Calculated properties

KMgSb (P4/nmm); r2SCAN+rVV10; bulk modulus divided by modulus of rigidity 1.63; speed of sound (longitudinal) 3.86 km/s; transverse elastic wave velocity v_t 2.24 km/s; Debye sound velocity v_D 2.49 km/s; Debye temperature 235 K; κ_min 0.47 W/(m·K)
La1 Mo1 O1 P1 (P4/nmm, no. 129); r2SCAN (remark: metallic, and in good metals electrons carry most of the heat); bulk modulus divided by modulus of rigidity 2.51; speed of sound (longitudinal) 5.16 km/s; transverse elastic wave velocity v_t 2.63 km/s; Debye sound velocity v_D 2.95 km/s; Debye temperature 335 K; κ_min 0.84 W/(m·K)